First-principles data

## gas-phase abstraction Ta((CH3)3CN)(N(CH3)2)3 + H → Ta((CH3)3CN)(CH3NCH2)(N(CH3)2)2 + H2
ωB97X-D3(BJ) results
q_Ta (Hirshfeld, product 1): 0.68 e
d(H–H) of the new bond in the second product: 0.76 Å
H–H Mayer bond order (newly formed bond, second product): 1.00